{"compound": "aqueous-phase [Fe(C3H4N2)(H2O)5]3+", "system": "octahedral, sextet, ligand bound by 1 ring N, protonated at ring N; ligand, in any protonation state: pyrazole", "method": "ωB97M-V/SMD//B3LYP-D4 with no outer waters", "intrinsic atomic orbital (IAO) charge of the Fe atom [e]": 1.99, "intrinsic atomic orbital charge on the pyrazole ligand [e]": 0.24, "mean IAO fragment charge per aquo ligand [e]": 0.15, "intrinsic atomic orbital (IAO) charge of the most positive hydrogen [e]": 0.459, "spin population at the Fe center": 4.39}